According to PBEsol+DMFT at 600 K with a fixed double counting, Fe3B4 [Immm, orthorhombic] has a relative DMFT spectral weight of the magnetic ions at the poorer gap edge (taken as 0 for no gap or a gap set by a wide band) of 0.00 % and a mean persistent Fe moment (DMFT) of 0.81 Bohr magnetons.